Ta2Mo (C2/m); rSCAN; density of states within about 0.2 eV of the Fermi level 0.928 states/eV per atom; mean Fermi velocity 4.840 10⁵ m/s
trigonal Cd2Hg2SeTe3 (P3m1); PET-OMat-S (machine-learned potential); bulk modulus 35 GPa
SrAuCuSi2 (F222); hybrid DFT (HSE06); computed band gap 0.00 eV
trigonal InSbCl6 (P312); r²SCAN+D3(BJ); energy of formation -1.22 eV/atom
tetragonal lutetium orthovanadate (I41/amd), fixed BiVO4 cell; DD-PBE0; computed smallest direct gap 4.913 eV; vs expt.: unstrained LuVO4 (I41/amd): band gap = 3.8 eV (single crystal)
ThSi2-type yttrium disilicide (I41/amd), +3% equibiaxial strain in (110); DFT (r2SCAN); strain normal to the (110) plane -1.778 %
monoclinic HfSn2S5Se (Cm), -4.5% [001] uniaxial strain; r²SCAN+D3(BJ); lowest optical phonon at the zone centre (negative if imaginary) 39.54 cm⁻¹
tetragonal SrMn2Sb2 (I4/mmm), pressure: 0.5 GPa; r²SCAN+rVV10; largest spin moment on one atom 4.178 μB
tetragonal VTiCN (P4/nmm); MACE-MPA-0 (machine-learned potential); shear modulus (Hill average) 152.1 GPa; Young's modulus (Hill average) 367.0 GPa; elastic constant C11 557.7 GPa; elastic constant C12 243.4 GPa; elastic constant C13 87.75 GPa; elastic constant C33 211.6 GPa
monoclinic AlGaV2O8 (C2/m); DFT (PBEsol); longitudinal speed of sound in a polycrystal 6.915 km/s; transverse speed of sound in a polycrystal 3.978 km/s; elastic Debye temperature 588.8 K
tetragonal Rh5Pt (P4/mmm); PET-OMAD-S (machine-learned potential); volume 13.7 Å³/atom
beta-TaNO (P21/c), (001) in-plane biaxial strain of +2%, no out-of-plane cell relaxation; DFT (PBEsol); energy relative to the unstrained cell 17.47 meV/atom; mean in-plane stress, positive in tension 12.59 GPa